- hydroxylated monoclinic HfO2(-111), with 2.3 terminal OH, 2.3 bridging OH and 2.3 H2O per nm², Mo atom (bonded to 2 O and 2 Cl, and to 2 O of the surface) of intact adsorbed MoO2Cl2, coverage 0.76 per nm²: r2SCAN ΔSCF on r2SCAN+rVV10 geometries (remark: not checked against measurements; a bond of the surface opens; less sure, as electrons probably drifted into a level that the hole pulls down; less sure for a transition metal in a compound) ΔBE(Mo 3d5/2) vs. Mo bonded to 2 O and 2 Cl in MoO₂Cl₂(g) -2.08 eV, final-state component of the Mo 3d5/2 CLS vs Mo bonded to 2 O and 2 Cl in MoO₂Cl₂(g) -1.91 eV
- clean (100) surface of silicon with p(2×2) ordering of buckled dimers, Mo atom (in Cl3Mo; bonded to 3 Cl, and to 3 Si of the surface) of reacted MoCl5 (split into Cl3Mo (on Si) and 2 × Cl (on Si)), adsorbed at a surface density of 0.85 × 10¹⁴ per cm²: HSE06 ΔSCF on r2SCAN+rVV10 geometries (remark: not checked against measurements; other products may be lower; about the mean of a spin-split line; less sure for a transition metal in a compound) Mo 3d5/2 binding energy shift referenced to Mo bonded to 6 C in gaseous molybdenum hexacarbonyl -1.28 eV